compound, system, functional, remark, result
"Ge(100)-(2×1), with one H on each dimer atom", "reaction Ge-H* + MoOCl4 → Ge-(MoOCl4·H)*, 1.28 nm² cell", optB88-vdW//r²SCAN+rVV10, r2SCAN+rVV10 missed its lab check on barriers; a higher saddle may lie on the way; an electron probably moves on adsorption, energy barrier with respect to the adsorbed state 1.02 eV
"TiN(111), with a full layer of O in the places of the next N, and H on one O in three, carrying the product of O-H* + CoCp2 → O-Co(C5H5)* + CpH", "reaction Co(C5H5)* + H2 → CoH(C5H5)* + H* (with that H on an atom that held the fragment), supercell area of 0.93 nm²", r²SCAN+rVV10, not checked against measurements; the precursor's own reaction is doubtful; the reference surface isn't in its lowest form, energy barrier with respect to the adsorbed state 0.41 eV; E_TS relative to the separated reactants 0.31 eV; ΔE_rxn (separated reactants → adsorbed products) 0.15 eV
bare Co(0001), "reaction C5H7O2* + H2 → Hacac + H* at a full inhibitor layer of acetylacetone (enol) (bound by Hacac → C5H7O2* + ½ H2; 2.7 per nm²), 1.47 nm² cell", r²SCAN+rVV10, this method missed its lab check on layers' densities and losses, energy barrier with respect to the adsorbed state 1.25 eV; E_TS relative to the separated reactants 1.16 eV; ΔE_r for non-interacting reactants going to non-interacting products 0.65 eV
clean (0001) facet of Ru, "reaction Ir(MeCp)(chd) → C12H14Ir* + H* (by C-H scission; Ir(MeCp)(chd) = (1,3-cyclohexadiene)(methylcyclopentadienyl)iridium), supercell area of 1.01 nm²", r²SCAN+rVV10, this method missed its lab check on barriers; a higher saddle may lie on the way; crowded by its periodic images; the adsorbed molecule has a nearly broken bond, energy barrier with respect to the adsorbed state 1.14 eV
hexagonal La2O3(0001) surface with a hydroxyl density of 10.0 OH/nm², "reaction Ru(dmbd)(CO)3 → Ru(dmbd)(CO)2* + CO (Ru(dmbd)(CO)3 = tricarbonyl(2,3-dimethylbutadiene)ruthenium), supercell area of 1.20 nm²", HSE06-D3(BJ)//r²SCAN+rVV10, "r2SCAN+rVV10 missed its lab check on barriers; a lower path may exist; the slab has a lower form; the surface has many forms, and lower ones may exist", energy barrier with respect to the adsorbed state 1.56 eV; E_TS relative to the separated reactants 0.54 eV
clean (110) facet of W, "reaction MoCl5 → MoCl4* + Cl* at a full inhibitor layer of octylphosphonic acid (bound by OctPO3H2 → PC8H18O3* + ½ H2; 5.4 per nm²), supercell area of 1.48 nm²", rev-vdW-DF2//r²SCAN+rVV10, "not checked against measurements; an inhibitor lifts off the surface, over an unknown barrier; from a constrained structure, not a true saddle; includes a rearrangement of the surface; the adsorbed precursor is ionized, so this holds only at about one per cell; the inhibitors move aside, over an unknown barrier; the top may be a constrained point on the way into the layer", energy barrier with respect to the adsorbed state 2.00 eV
"chlorinated (-111) surface of monoclinic HfO2 with terminal and bridging Cl coverages of 2.3 and 6.9 nm⁻², respectively", "reaction Mo(CO)6 → Mo(CO)5* + CO, supercell area of 1.31 nm²", optB88-vdW//r²SCAN+rVV10, r2SCAN+rVV10 missed its lab check on barriers; includes the strain of a crowded layer, energy barrier with respect to the adsorbed state 1.42 eV; E_TS relative to the separated reactants 0.85 eV
"dimerized (100) face of Si0.5Ge0.5 (2×1 reconstruction, every dimer atom singly H-terminated)", "reaction Ge-H* + SiCl4 → Ge-SiCl3* + HCl, supercell area of 1.22 nm²", optB88-vdW//r²SCAN+rVV10, r2SCAN+rVV10 missed its lab check on barriers; one random arrangement of the alloy; other bonds change too, energy barrier with respect to the adsorbed state 1.68 eV; E_TS relative to the separated reactants 1.25 eV
dried amorphous SiO2 surface exposing strained Si sites (free OH density 1.4 nm⁻²), "reaction Ru(EtCp)2 → RuC14H17* + H* (Ru(EtCp)2 = bis(ethylcyclopentadienyl)ruthenium) at a full inhibitor layer of aniline (bound by aniline → C6H6N* + H*; 1.4 per nm²), less one molecule per cell,, supercell area of 1.45 nm²", rev-vdW-DF2//r²SCAN+rVV10, not checked against measurements; an unconfirmed saddle; crowded by its periodic images; one patch of a glass that a learned potential made; the slab has a lower form, energy barrier with respect to the adsorbed state 0.62 eV
amorphous MoO3 with 4.1 OH/nm² (model of the native oxide on Mo), "reaction O-[C4H12NSi]* + MoCl5 → O-MoCl4* + [C4H12NSi]Cl at a full inhibitor layer of bis(dimethylamino)dimethylsilane (bound by SiMe2(NMe2)2 + H* → SiC4H12N* + C2H7N; 2.0 per nm²), supercell area of 1.46 nm²", rev-vdW-DF2//r²SCAN+rVV10, not checked against measurements; a structure isn't fully relaxed; one patch of a glass that a learned potential made, energy barrier with respect to the adsorbed state 0.83 eV
"amorphous WO3 with 4.1 OH per nm² (a model of tungsten's native oxide), carrying the product of O-H* + Ru(EtCp)(dmpd) → O-Ru(EtCp)* + Hdmpd", "reaction Ru(EtCp)* + H2 → RuH* + EtCpH, 1.46 nm² cell", r²SCAN+rVV10, not checked against measurements; a lower path may exist; one patch of a glass that a learned potential made; the precursor's own reaction is doubtful, energy barrier with respect to the adsorbed state 1.14 eV; E_TS relative to the separated reactants 0.68 eV
bare β-Mo2N(001), "reaction HfCl4 → HfCl3* + Cl*, supercell area of 1.44 nm²", RPBE//r²SCAN+rVV10, r2SCAN+rVV10 missed its lab check on barriers; its electronic state is in doubt; r2SCAN+rVV10's magnetism here may be an artefact; the slab has a lower form, energy barrier with respect to the adsorbed state 0.95 eV; E_TS relative to the separated reactants -0.61 eV
a-Al2O3 (7.2 OH/nm²) bearing O-Co(CO)2* formed by O-H* + CpCo(CO)2 → O-Co(CO)2* + CpH, "reaction Co(CO)2* + H2 → CoH(CO)2* + H* (with that H on an atom that held the fragment), supercell area of 1.11 nm²", rev-vdW-DF2//r²SCAN+rVV10, not checked against measurements; one patch of a glass that a learned potential made; the slab has a lower form, energy barrier with respect to the adsorbed state 0.87 eV; E_TS relative to the separated reactants 0.79 eV; ΔE_rxn (separated reactants → adsorbed products) 0.32 eV
"amorphous Ta2O5 with 4.7 OH per square nanometre, following O-H* + MoOCl4 → O-MoOCl3* + HCl", "reaction MoOCl3* + H2 → MoHCl3(OH)*, supercell area of 1.27 nm²", rev-vdW-DF2//r²SCAN+rVV10, not checked against measurements; one patch of a glass that a learned potential made; the precursor's own reaction is doubtful; the slab has a lower form, "energy barrier with respect to the adsorbed state 1.88 eV; E_TS relative to the separated reactants 1.80 eV; reaction energy with the products still adsorbed and the surface annealed, referenced to the separated reactants 0.59 eV"
bare TiSi2 (C54) (001), "reaction HfCp(OMe)3 → Hf(C5H5)(OMe)2* + OMe* (HfCp(OMe)3 = (cyclopentadienyl)trimethoxohafnium), supercell area of 1.57 nm²", RPBE//r²SCAN+rVV10, r2SCAN+rVV10 missed its lab check on barriers; other bonds change too; the slab has a lower form, energy barrier with respect to the adsorbed state 0.43 eV; E_TS relative to the separated reactants -0.60 eV
"a-Si3N4 (F: 4.3 nm⁻², NH: 4.3 nm⁻²)", "reaction N-H* + Mo(PhEt)2 → N-Mo(PhEt)(PhEt·H)* (Mo(PhEt)2 = bis(ethylbenzene)molybdenum), supercell area of 1.16 nm²", rev-vdW-DF2//r²SCAN+rVV10, r2SCAN+rVV10 missed its lab check on barriers; a lower path may exist; crowded by its periodic images; its edge-sharing tetrahedra may be unusually reactive; one patch of a glass that a learned potential made; the slab has a lower form, energy barrier with respect to the adsorbed state 2.00 eV
clean (111) facet of Pt, "reaction Hf(OiPr)4 → C12H27HfO4* + H* (by C-H scission; Hf(OiPr)4 = tetraisopropoxohafnium), supercell area of 1.67 nm²", optB88-vdW//r²SCAN+rVV10, r2SCAN+rVV10 missed its lab check on barriers; its electronic state is in doubt, energy barrier with respect to the adsorbed state 0.41 eV; E_TS relative to the separated reactants -2.18 eV
"bare cubic TaN(100), distorted", "reaction Ru(EtCp)(dmpd) → Ru(EtCp)* + dmpd* (Ru(EtCp)(dmpd) = (2,4-dimethylpentadienyl)(ethylcyclopentadienyl)ruthenium), supercell area of 1.54 nm²", rev-vdW-DF2//r²SCAN+rVV10, r2SCAN+rVV10 missed its lab check on barriers; a higher saddle may lie on the way; a structure isn't fully relaxed; an unconfirmed saddle; crowded by its periodic images; its electronic state is in doubt; the adsorbed molecule has a nearly broken bond; the ideal slab's distortion is peculiar to this cell, energy barrier with respect to the adsorbed state 1.71 eV
hydrogen-terminated 4H-SiC(0001) surface with one H bonded to each topmost Si, "reaction Si-H* + MoCl5 → Si-MoCl4* + HCl, supercell area of 0.98 nm²", HSE06-D3(BJ)//r²SCAN+rVV10, "r2SCAN+rVV10 missed its lab check on barriers; from a constrained structure, not a true saddle; on the hexagonally stacked one of this polytype's two terraces", energy barrier with respect to the adsorbed state 1.54 eV; E_TS relative to the separated reactants 0.97 eV
"unpassivated (010)-oriented NiSi (Pnma axes, with b the smallest lattice constant)", "reaction Hf(NMe2)4 → C8H23HfN4* + H* (by C-H scission; Hf(NMe2)4 = tetrakis(dimethylamido)hafnium) at a full inhibitor layer of butanethiol (bound by BuSH → C4H9S* + H*; 4.4 per nm²), supercell area of 1.13 nm²", rev-vdW-DF2//r²SCAN+rVV10, not checked against measurements; crowded by its periodic images; the slab has a lower form, energy barrier with respect to the adsorbed state 2.73 eV
OH-covered wurtzite CoO(0001) (5.7 bridging OH/nm²) as a model for the native oxide on Co, "reaction C2H5O* → C2H4 + OH* at a full inhibitor layer of ethanol (bound by EtOH + OH* → C2H5O* + H2O; 5.7 per nm²), supercell area of 1.40 nm²", r²SCAN+rVV10, this method missed its lab check on layers' densities and losses; the initial surface has a lower form; the reference surface relaxed to a lower form, activation barrier 1.98 eV; reaction energy before product desorption 0.14 eV; ΔE_rxn to the separated products 1.05 eV
clean (111) facet of Rh, "reaction C5H14NSi* → CH2* + C4H12NSi* at a full inhibitor layer of (dimethylamino)trimethylsilane (bound by SiMe3(NMe2) → SiC5H14N* + ½ H2; 2.0 per nm²), supercell area of 0.99 nm²", RPBE//r²SCAN+rVV10, r2SCAN+rVV10 missed its lab check on layers' densities and losses; its electronic state is in doubt; r2SCAN+rVV10's magnetism here may be an artefact, activation barrier 0.31 eV
H/Si(100)-(2×1) at one H per dimer atom, "reaction Ru(acac)2(CO)2 → Ru(acac)(CO)2* + acac* (opening one of the surface's Si-Si bonds; Ru(acac)2(CO)2 = bis(acetylacetonato)dicarbonylruthenium), supercell area of 2.36 nm²", r²SCAN+rVV10, this method missed its lab check on barriers; a higher saddle may lie on the way; a lower path may exist; the saddle may be that of another motion, energy barrier with respect to the adsorbed state 1.63 eV; E_TS relative to the separated reactants 1.05 eV; largest barrier from a minimum on the path itself 1.73 eV
bare Cu(111), "reaction C8H18O3P* + H2O → OctPO3H2 + OH* at a full inhibitor layer of octylphosphonic acid (bound by OctPO3H2 → PC8H18O3* + ½ H2; 5.4 per nm²), 1.48 nm² cell", RPBE//r²SCAN+rVV10, r2SCAN+rVV10 missed its lab check on layers' densities and losses; a higher saddle may lie on the way; an unconfirmed saddle; includes a rearrangement of the surface; other bonds change too, energy barrier with respect to the adsorbed state 0.40 eV